Simulation summary

SSeW in P-3m1 by PET-OMat-S+D3(BJ) (machine-learned potential) → atomic volume 19 Å^3/atom